With DSH, we obtain for Li<sub>7</sub>TaO<sub>6</sub> in R3, No. 146 (+2.25% [0001]/[11-20] shear strain) an onset of strong absorption (10 per μm) of 8.035 eV, a reflectance at 589 nm of 6.824 %, a refractive index at 589 nm of 1.707, an extinction coefficient at 589 nm of 0.000, a refractive index at 193 nm of 1.943 and an extinction coefficient at 193 nm of 0.000.
With vdW-DF-cx, we obtain for BiInCl<sub>6</sub> in R-3, No. 148 an energy of formation of -1.24 eV per atom.
Calculations on KAgCl<sub>3</sub> in R-3c, No. 167 (+0.8% (0001) biaxial strain) with DFT (LDA) yield a density of states within about 0.2 eV of the Fermi level of 0.291 states/eV per atom, an energy relative to the unstrained cell of 0.484 meV/atom and a mean in-plane stress, positive in tension of 0.417 GPa.
Calculations on MoReGaC in P-3m1, No. 164 with DFT-r2SCAN yield a volume of 12.8 Å³ per atom.
With r2SCAN+D3(BJ), we obtain for C13H6S12 in P-1 an energy of formation of 0.15 eV per atom.
Calculations on ZrMo<sub>2</sub>SiC<sub>4</sub> in P3m1, No. 156 (+1% (11-20) biaxial strain, out-of-plane dimension fixed) with DFT-HSE06 yield a density of states within about 0.2 eV of the Fermi level of 0.239 states/eV per atom.
Calculations on Hf<sub>2</sub>TiW<sub>3</sub>C<sub>2</sub> in P3m1, No. 156 (+2.25% (0001) biaxial strain) with SCAN yield a density of states within about 0.2 eV of the Fermi level of 0.918 states/eV per atom.
Calculations on MoCu<sub>3</sub>Se<sub>4</sub> in P-43m, No. 215 with PET-OMat-S (machine-learned potential) yield a lowest optical phonon at the zone centre (negative if imaginary) of 73.81 cm⁻¹.
Calculations on TlTe in I4/mcm, No. 140 with DFT-PBEsol (remark: without LO-TO splitting) yield a top optical phonon of 144 cm⁻¹.
Calculations on ordered Mg<sub>0.5</sub>Zn<sub>0.5</sub>Se in R3m, No. 160 with DFT (LDA) yield a calculated band gap of 1.60 eV.
Calculations on Y<sub>2</sub>MnNi<sub>4</sub>Sb<sub>3</sub> in P-4m2, No. 115 with DFT-PBEsol yield a transverse speed of sound in a polycrystal of 2.049 km/s and an elastic Debye temperature of 264.4 K.
With DFT-HSE06, we obtain for CoPdAu2In in P3m1 (-1% uniaxial strain along [0001]) a calculated band gap of 0.00 eV.
With DFT-r2SCAN, we obtain for MgZnSiAl<sub>2</sub> in I4mm, No. 107 a density of states within about 0.2 eV of the Fermi level of 0.292 states/eV per atom.
With DFT-HSE06, we obtain for SrMnNiGe<sub>2</sub> in F222, No. 22 (I-4m2 ordering) a density of states within about 0.4 eV of the Fermi level of 0.358 states/eV per atom, a spin polarisation near the Fermi level of 22.10 % and a largest spin moment on one atom of 3.984 μB.
With vdW-DF-cx, we obtain for V2PdSi2 in P4/mbm (-2.25% biaxial strain in the (001) plane) a density of states within about 0.2 eV of the Fermi level of 0.844 states/eV per atom.
With DFT-PBEsol, we obtain for CsLaTe<sub>2</sub> in P6<sub>3</sub>/mmc, No. 194 (with the lattice vectors of CsEuTe<sub>2</sub>) a mean distance to the nearest neighbour of 3.319 Å and a mean distance from the La site to its 6 nearest neighbours of 3.187 Å.
With PET-OMat-S (machine-learned potential), we obtain for LiSr<sub>2</sub>AgP<sub>2</sub> in Amm2, No. 38 a bulk modulus of 49 GPa.
Calculations on BaPbTiNbO<sub>6</sub> in I4/mmm, No. 139 (external pressure of 3 GPa) with DFT-PBEsol yield a volume of 12.6 Å³ per atom.
With PBEsol+DMFT, we obtain for RuAg<sub>2</sub>Cu<sub>3</sub> in P3m1, No. 156 (+2.4% (0001) biaxial strain, out-of-plane dimension fixed) a largest lasting moment of a d shell in the paramagnet of 0.508 μB, a largest instantaneous moment of a d shell of 1.610 μB and a mass enhancement of the quasiparticles of 1.384.
Calculations on InSbSe in Cm with SCAN0 yield a calculated band gap of 2.23 eV.
Calculations on MgZn<sub>5</sub>SiO<sub>8</sub> in Immm, No. 71 with DFT-r2SCAN yield a density of 5.639 g/cm³, a mean distance to the nearest neighbour of 1.967 Å, a lattice constant a of 5.943 Å, a lattice constant b of 5.966 Å, a lattice constant c of 8.426 Å and a mean distance from the Mg site to its 6 nearest neighbours of 2.100 Å.
Calculations on Y<sub>5</sub>CoHg<sub>4</sub> in P4/mmm, No. 123 (external pressure of 0.5 GPa) with DFT-HSE06 yield a calculated band gap of 0.00 eV.
With DFT-r2SCAN, we obtain for Sc<sub>2</sub>Se<sub>2</sub>Te in Immm, No. 71 (+1% (001) biaxial strain, out-of-plane dimension fixed) a mean electron mass of 0.64 electron masses.
With DFT-PBEsol, we obtain for Hf<sub>4</sub>CoNi<sub>3</sub>Si<sub>4</sub> in Pmm2, No. 25 a lowest optical phonon at the zone centre (negative if imaginary) of 21.44 cm⁻¹.